rhombohedral chromium(III) chloride, sheet, 2 monolayers | r2SCAN+rVV10 | harmonic average of the effective mass of holes over crystal directions 2.588 mₑ | maximum local spin moment 2.955 μ_B
alpha-mercuric iodide | GLLB-SC | harmonic average of the effective mass of holes over crystal directions 0.500 mₑ [lab value: HgI2 (phase not stated): hole mass = 1.025 m_e (in the basal plane, polaron mass, at 5 K or lower, cyclotron resonance)]
orthorhombic GeS (Pnma), sheet, 2 layers | rVV10 | harmonic average of the effective mass of holes over crystal directions 1.517 mₑ
SnPtS2Se2 (P2/m), sheet, 2 monolayers | r2SCAN+D3(BJ) (remark: doubtful) | harmonic average of the effective mass of holes over crystal directions 0.874 mₑ
NbOBrI (C2) | PBE+D3(BJ) (remark: doubtful) | harmonic average of the effective mass of holes over crystal directions 8.001 mₑ
In2AlGa5O12 (P1) | PBE | harmonic average of the effective mass of holes over crystal directions 3.485 mₑ | ΔH_mix relative to InGa3O6 (Cm) and InAl3O6 (Cm) 2.363 meV per atom
Sn2Ge2SeTe3 (Cm) | GLLB-SC | harmonic average of the effective mass of holes over crystal directions 0.260 mₑ
GeBiSbSe4 (R3m) | LDA (remark: doubtful: the gap is so narrow that the bands may be inverted) | harmonic average of the effective mass of holes over crystal directions 0.115 mₑ
WMoS2Te2 (Cm) | PBE+D3(BJ) | harmonic average of the effective mass of holes over crystal directions 0.868 mₑ | isotropic shear modulus μ (Hill approximation) 42.22 GPa | VRH Young's modulus 103.1 GPa | isotropic Poisson ratio (VRH) 0.221
LaYNb2O8 (C2) | PBEsol | harmonic average of the effective mass of holes over crystal directions 1.759 mₑ
SnC2Si9 (P3) | LDA | harmonic average of the effective mass of holes over crystal directions 0.329 mₑ
SnGeTe2 (Cm) | PBEsol (remark: doubtful: the gap is so narrow that the bands may be inverted) | harmonic average of the effective mass of holes over crystal directions 0.044 mₑ
BiSbBr6 (C2) | MS2 | harmonic average of the effective mass of holes over crystal directions 1.912 mₑ
WSSe (P-3m1), sheet, 1 monolayer | PBEsol | harmonic average of the effective mass of holes over crystal directions 0.449 mₑ
MgZn4S4Se (R3m) | PBEsol | harmonic average of the effective mass of holes over crystal directions 0.404 mₑ
Sn5ZnO6 (Pm), sheet, 2 monolayers | PBE+D3(BJ) | harmonic average of the effective mass of holes over crystal directions 1.568 mₑ
Hf3ZrS5Se3 (Pm) | LDA | harmonic average of the effective mass of holes over crystal directions 0.271 mₑ
Ca2Cl3F (Pn-3m) | PBEsol | harmonic average of the effective mass of holes over crystal directions 0.897 mₑ | highest Gamma-point phonon wavenumber of the calculated cell 264.6 cm-1
W2SSe3 (P21/m), sheet, 2 monolayers | PBE+D3(BJ) (remark: doubtful) | harmonic average of the effective mass of holes over crystal directions 1.192 mₑ
half-Heusler ScPtSb | PBE | harmonic average of the effective mass of holes over crystal directions 0.256 mₑ
ε-molybdenum trioxide, sheet, 1 monolayer | rVV10 | harmonic average of the effective mass of holes over crystal directions 1.220 mₑ
SnSiO4 (C2) | PBE+D3(BJ) | harmonic average of the effective mass of holes over crystal directions 4.277 mₑ
NaLiS2 (C2/m) | PBEsol (remark: doubtful) | harmonic average of the effective mass of holes over crystal directions 1.278 mₑ
La3Y3TaNbO14 (P1) | PBE | harmonic average of the effective mass of holes over crystal directions 1.950 mₑ
Cs3KAg4O4 (Imm2) | AM05 (remark: doubtful) | harmonic average of the effective mass of holes over crystal directions 2.692 mₑ
Sb2Te3 (antimony telluride) (Pnma), sheet, 2 monolayers | PBE+D3(BJ) (remark: doubtful) | harmonic average of the effective mass of holes over crystal directions 0.715 mₑ
Mg2SnSiN4 (I-4) | revPBE | harmonic average of the effective mass of holes over crystal directions 1.099 mₑ
LiCuAgTeS3I (P1) | r2SCAN | harmonic average of the effective mass of holes over crystal directions 0.692 mₑ
SiGeC14 (Imm2) | GFN1-xTB (tight binding) | harmonic average of the effective mass of holes over crystal directions 0.811 mₑ | isotropic shear modulus μ (Hill approximation) 258.6 GPa | VRH Young's modulus 632.4 GPa | highest Gamma-point phonon wavenumber of the calculated cell 1217 cm-1 | ΔH_mix relative to SiC7 (Amm2) and GeC7 (Amm2) -4.471 meV per atom
Sn5S7Se3 (Cm) | PBE+D3(BJ) (remark: doubtful) | harmonic average of the effective mass of holes over crystal directions 0.564 mₑ
MgZn2CdO4 (Pm) | LDA | harmonic average of the effective mass of holes over crystal directions 0.456 mₑ
PbHgSe2 (R3m) | GLLB-SC | harmonic average of the effective mass of holes over crystal directions 1.089 mₑ